Q: What does MACE-MPA-0 (machine-learned potential) give for chlorine on the selenium site in zinc-blende mercuric selenide (1 in every 16 substituted)?
A: The energy of substitution is -0.47 eV.